When the scandium-tungsten pair (Sc_Hf–W_Hf) in ordered Hf0.5Zr0.5O2 in Pc, monoclinic (polar orthorhombic phase, Hf and Zr in alternate (001) planes, charge 0, spin 1/2, about C1 symmetry, nucleus: W with 7 O at 1.94 to 2.23 Å, part of the defect and with the most spin) is calculated with DD-PBE0 on HSE06 geometries (remark: transition-metal guests' couplings missed their lab check; much of the isotropic part may be the PAW potential's error; the PAW potential made test molecules' isotropic parts too large; the orbital term is left out, and may be large; the isotropic part lacks core polarization), the A_iso(¹⁸³W) is -194 MHz.